Computed values

At the DFT (r2SCAN) level, the (C_Si + H_i) complex in low quartz (silicon(IV) oxide) (charge -1, C1 symmetry, local vibrational mode: the 3rd highest of 6, a bend or wag of H across its bond to C) shows a harmonic wavenumber of 1443 cm^-1, an ω_harm (¹²C → ¹³C at the defect's C) of 1440 cm^-1 and an ω_harm (¹⁶O→¹⁸O, one O at 1.40 Å from defect C) of 1440 cm^-1.

At the rev-vdW-DF2 level, the band of the Si-Ge stretch of GeH3 bonded to Si (mixed with the motion of the slab's own bonds; one mode per cell) at the reacting site after the step GeH4(g) → GeH3* + H* (at two neighbouring top atoms (bare Si and bare Si)) on otherwise H-terminated Si(111) (1.2 nm² cell) (remark: the product may have lower forms; less sure, as it couples to atoms that were held) shows a harmonic wavenumber of 391 cm^-1.